* alpha-quartz SiO2 [No. 154], H–As defect pair (H_i–As_Si), overall spin moment 1 μB when the defect charge is +1, 0 μB when it is 0, metastable arrangement when it is +1: r²SCAN (remark: it has rearranged away from the named sites; one charge is never the lowest (negative U); this method missed its lab check) (+/0) thermodynamic transition level above the valence band edge 0.59 eV, (+/0) thermodynamic transition level below the conduction band edge 6.02 eV
* amorphous InGaZnO4 of low density (5.53 g/cm³), O atom (bonded to 3 Ga; 3.58 Å from the defect) at interstitial H (charge -1; as H on metal; nearest metals Zn at 1.6 Å, Zn at 1.7 Å, In at 3.2 Å, In at 3.4 Å and Zn at 3.4 Å): r²SCAN (remark: not checked against measurements; a learned potential made the glass; usually not the lowest form at this charge; without the cell's charged background, about 0.2 eV higher per unit of positive charge; with the core hole its sign may differ) initial-state O 1s core-level shift (CLS) from the mean O binding energy in the defect-free film 0.26 eV, initial-state O 1s core-level binding energy shift relative to the same atom in the defect-free structure 0.06 eV